Simulation summary

optB88-vdW//r²SCAN+rVV10 gives the reaction [C2H5O]* + Hf(NEtMe)4 → NEtMe* + [C2H5O]Hf(NEtMe)3 (Hf(NEtMe)4 = tetrakis(ethylmethylamido)hafnium) at a full inhibitor layer of ethanol (bound by EtOH → C2H5O* + ½ H2; 5.7 per nm²), less one molecule per cell, on bare Ru(0001) (1.57 nm² cell) (remark: not checked against measurements; an unconfirmed saddle; the top may be a constrained point on the way into the layer) a ΔE_TS (vs. separated reactants) of 0.71 eV and an E_a from the adsorbed state of 1.69 eV.
rev-vdW-DF2//r²SCAN+rVV10 gives the reaction HfCl4 → HfCl3* + Cl* at a full inhibitor layer of butanal (bound by butanal → C4H7O* + ½ H2; 5.6 per nm²), less one molecule per cell, on pristine TiN(100) (1.78 nm² cell) (remark: not checked against measurements; from a constrained structure, not a true saddle; other bonds change too) a ΔE_TS (vs. separated reactants) of -0.19 eV and a ΔE_TS, inhibited minus uninhibited surface, each at its best site of 1.48 eV.
r²SCAN+rVV10 predicts that the reaction O-[C4H12NSi]* + MoO2Cl2 → O-MoOCl2(O[C4H12NSi])* at a full inhibitor layer of bis(dimethylamino)dimethylsilane (bound by SiMe2(NMe2)2 + H* → SiC4H12N* + C2H7N; 2.0 per nm²), less one molecule per cell, on β-Si3N4(0001) with 6.0 OH/nm² and 6.0 NH/nm² (1.50 nm² cell) (remark: not checked against measurements; the slab has a lower form) has a ΔE_TS (vs. separated reactants) of 1.38 eV, an E_a from the adsorbed state of 2.31 eV and an energy change of reaction from isolated reactants to adsorbed products of -0.49 eV.
rev-vdW-DF2//r²SCAN+rVV10 gives the reaction MoF6 → MoF5* + F* at a full inhibitor layer of bis(dimethylamino)dimethylsilane (bound by SiMe2(NMe2)2 + H* → SiC4H12N* + C2H7N; 2.1 per nm²), less one molecule per cell, on amorphous SiO2 surface bearing 4.1 OH groups per nm² (1.45 nm² cell) (remark: not checked against measurements; one patch of a glass that a learned potential made; the reference layer relaxed to a lower form; the slab has a lower form) a ΔE_TS (vs. separated reactants) of 1.41 eV.
rev-vdW-DF2//r²SCAN+rVV10 predicts that the reaction [CH2O]* + HfCp2Me2 → Me* + [CH2O]Hf(C5H5)2Me* (HfCp2Me2 = bis(cyclopentadienyl)dimethylhafnium) at a full inhibitor layer of trimethoxy(propyl)silane (bound by Si(nPr)(OMe)3 → SiC5H13O2* + CH2O* + ½ H2; 2.0 per nm²) on bare W(110) (1.48 nm² cell) (remark: not checked against measurements; an unconfirmed saddle) has a ΔE_TS (vs. separated reactants) of 0.98 eV and an E_a from the adsorbed state of 1.70 eV.
r²SCAN+rVV10 predicts that the reaction B-C + H2 → B-H + H-C of one molecule with one B-C bond in a-SiBCN containing 8 at.% H (Si28B24N54C8H10 cell) (mean over 3 typical bonds) (remark: barely checked against measurements; the glass is a bond-switching model; this glass's gap and easiest reactions may be those of defects; probably about 0.2 eV too low, to judge by coupled cluster on molecules) has an E_TS (vs. free gas + empty glass) of 2.03 eV and a transition-state energy above the molecule's lowest state beside the bond of 2.00 eV.
PBE0-D3(BJ) on r²SCAN+rVV10 geometries gives the reaction Si-O + HBr → Si-Br + H-O of one molecule with one Si-O bond in OSG (SiCOH) with one methyl group per Si atom (modeled as Si22C22O33H66) (at one 1.63 Å bond picked as typical, with the attacked Si bonded to 3 O and 1 C, and the leaving O to 2 Si at an angle of 130° to the bond) (remark: barely checked against measurements; the glass is a bond-switching model; probably about 0.2 eV too low, to judge by coupled cluster on molecules) an E_TS (vs. free gas + empty glass) of 1.17 eV and a transition-state energy above the molecule's lowest state beside the bond of 1.48 eV.
rev-vdW-DF2 on r²SCAN+rVV10 geometries gives the reaction Si-C + HF → Si-F + H-C of one molecule with one Si-C bond in a-SiOCN containing 11 at.% H (Si40O40N18C10H14 cell) (at one 1.98 Å bond picked for a low transition state, with the attacked Si bonded to 2 O, 1 N and 1 C, and the leaving C to 2 H and 2 Si at angles of 97°, 109° and 140° to the bond) (remark: barely checked against measurements; the glass is a bond-switching model; probably about 0.2 eV too low, to judge by coupled cluster on molecules) an E_TS (vs. free gas + empty glass) of 0.72 eV and a transition-state energy above the molecule's lowest state beside the bond of 1.26 eV.
ωB97M-V//r²SCAN+rVV10 predicts that the reaction O-H* + Hf(NMe2)4 → O-Hf(NMe2)3* + HNMe2 (Hf(NMe2)4 = tetrakis(dimethylamido)hafnium) at a full inhibitor layer of aniline (bound by aniline + OH* → C6H6N* + H2O; 4.5 per nm²), less one molecule per cell, on amorphous Al2O3 surface bearing 7.2 OH groups per nm² (1.11 nm² cell) (remark: not checked against measurements; from a constrained structure, not a true saddle; one patch of a glass that a learned potential made; the slab has a lower form) has a ΔE_TS (vs. separated reactants) of 3.13 eV and an E_a from the adsorbed state of 3.97 eV.
HSE06-D3(BJ)//r²SCAN+rVV10 gives the reaction O-H* + Hf(NMe2)4 → O-Hf(NMe2)3* + HNMe2 (Hf(NMe2)4 = tetrakis(dimethylamido)hafnium) at a full inhibitor layer of aniline (bound by aniline + OH* → C6H6N* + H2O; 2.7 per nm²) on amorphous MoO3 with 4.1 OH per nm² (a model of molybdenum's native oxide) (1.46 nm² cell) (remark: not checked against measurements; a structure isn't fully relaxed; from a constrained structure, not a true saddle; its electronic state is in doubt; one patch of a glass that a learned potential made) a ΔE_TS (vs. separated reactants) of -0.47 eV and an E_a from the adsorbed state of 1.50 eV.
optB88-vdW//r²SCAN+rVV10 gives the reaction Hf(NMe2)4 → C8H23HfN4* + H* (by C-H scission; Hf(NMe2)4 = tetrakis(dimethylamido)hafnium) at a full inhibitor layer of trimethoxy(propyl)silane (bound by Si(nPr)(OMe)3 → SiC5H13O2* + CH3O*; 1.3 per nm²) on bare C54-TiSi2(001) (1.57 nm² cell) (remark: not checked against measurements; an unconfirmed saddle; the slab has a lower form) a ΔE_TS (vs. separated reactants) of 0.03 eV, an E_a from the adsorbed state of 1.05 eV and a ΔE_TS, inhibited minus uninhibited surface, each at its best site of 2.33 eV.
rev-vdW-DF2//r²SCAN+rVV10 gives the reaction Mo(C6H6)2 → C12H11Mo* + H* (by C-H scission) at a full inhibitor layer of acetic acid (bound by AcOH → C2H3O* + O* + ½ H2; 3.9 per nm²) on bare Mo(110) (1.54 nm² cell) (remark: not checked against measurements; a structure isn't fully relaxed; the top may be a constrained point on the way into the layer) a ΔE_TS (vs. separated reactants) of 1.57 eV and a ΔE_TS, inhibited minus uninhibited surface, each at its best site of 4.50 eV.
r²SCAN on r²SCAN+rVV10 geometries predicts that the reaction Si-H + HF → Si-F + H2 of one molecule with one Si-H bond in amorphous SiN:H containing 20 at.% hydrogen (modeled as Si44N62H26) (at one 1.48 Å bond picked for a low transition state, with the attacked Si bonded to H at 1.48, N at 1.71, N at 1.76 and N at 1.79 Å, and the leaving H to 1 Si) (remark: barely checked against measurements; the glass is a bond-switching model; other bonds change too; probably about 0.2 eV too low, to judge by coupled cluster on molecules; the highest of 2 saddles; a higher saddle may lie on the way) has an E_TS (vs. free gas + empty glass) of 1.01 eV and a transition-state energy above the molecule's lowest state beside the bond of 1.79 eV.
rev-vdW-DF2//r²SCAN+rVV10 gives the reaction O-H* + Hf(NMe2)4 → O-Hf(NMe2)3* + HNMe2 (Hf(NMe2)4 = tetrakis(dimethylamido)hafnium) at a full inhibitor layer of acetic acid (bound by AcOH + OH* → C2H3O2* + H2O; 3.4 per nm²), less one molecule per cell, on amorphous WO3 with 4.1 OH/nm² (model of the native oxide on W) (1.46 nm² cell) (remark: not checked against measurements; from a constrained structure, not a true saddle; may be too low, as electrons probably enter the slab's coarsely sampled conduction band; one patch of a glass that a learned potential made; the constraint may raise the top) a ΔE_TS (vs. separated reactants) of -0.51 eV, an E_a from the adsorbed state of 0.76 eV and a ΔE_TS, inhibited minus uninhibited surface, each at its best site of 0.59 eV.
ωB97M-V//r²SCAN+rVV10 predicts that the reaction O-[C3H9Si]* + HfI4 → O-HfI3* + [C3H9Si]I at a full inhibitor layer of (dimethylamino)trimethylsilane (bound by SiMe3(NMe2) + H* → SiC3H9* + C2H7N; 2.5 per nm²), less one molecule per cell, on amorphous HfO2 surface bearing 6.7 OH groups per nm² (1.19 nm² cell) (remark: not checked against measurements; one patch of a glass that a learned potential made) has a ΔE_TS (vs. separated reactants) of -0.29 eV, an E_a from the adsorbed state of 1.56 eV, an energy change of reaction from isolated reactants to adsorbed products of -1.40 eV and an E(separated products) − E(separated reactants) of -0.80 eV.
rev-vdW-DF2 on r²SCAN+rVV10 geometries predicts that the reaction Ti-O + H2O → Ti-OH + H-O of one molecule with one Ti-O bond in amorphous TiSi2O6 (mean over 3 typical bonds) (remark: barely checked against measurements; a learned potential made the glass; probably about 0.2 eV too low, to judge by coupled cluster on molecules; the search is unsure in glasses with a metal; at some sites the attacked bond doesn't fully break; at some sites a higher saddle may lie on the way) has an E_TS (vs. free gas + empty glass) of 0.49 eV.
rev-vdW-DF2 on r²SCAN+rVV10 geometries predicts that the reaction Si-O + NH3 → Si-NH2 + H-O of one molecule with one Si-O bond in glassy Si4O5N2 (at one 1.67 Å bond picked for a low transition state and for a low product, with the attacked Si bonded to 3 O and 1 N, and the leaving O to 2 Si at an angle of 91° to the bond) (remark: barely checked against measurements; a learned potential made the glass; probably about 0.2 eV too low, to judge by coupled cluster on molecules; the highest of 2 saddles) has an E_TS (vs. free gas + empty glass) of 0.47 eV.
PBE0-D3(BJ) on r²SCAN+rVV10 geometries gives the reaction Ta-O + H2 → Ta-H + H-O of one molecule with one Ta-O bond in glassy Ta2O5 (at one 1.95 Å bond picked as typical, with the attacked Ta bonded to 6 O, and the leaving O to 2 Ta at an angle of 145° to the bond) (remark: barely checked against measurements; a learned potential made the glass; other bonds change too; probably about 0.2 eV too low, to judge by coupled cluster on molecules; the search is unsure in glasses with a metal; reducing the cations instead may be far more favourable; the attacked bond doesn't fully break; a higher saddle may lie on the way; the search may have missed a lower form) an E_TS (vs. free gas + empty glass) of 1.35 eV and a transition-state energy above the molecule's lowest state beside the bond of 0.66 eV.
rev-vdW-DF2//r²SCAN+rVV10 gives the reaction HfCp(NMe2)3 → Hf(C5H5)(NMe2)2* + NMe2* (HfCp(NMe2)3 = (cyclopentadienyl)tris(dimethylamido)hafnium) at a full inhibitor layer of butylamine (bound by BuNH2 → C4H10N* + ½ H2; 6.1 per nm²), less one molecule per cell, on Cu(111) (clean surface) (1.48 nm² cell) (remark: not checked against measurements; a surface atom is drawn up, over an unknown barrier; from a constrained structure, not a true saddle; its electronic state is in doubt) a ΔE_TS (vs. separated reactants) of 3.99 eV, an E_a from the adsorbed state of 4.48 eV and a ΔE_TS, inhibited minus uninhibited surface, each at its best site of 4.18 eV.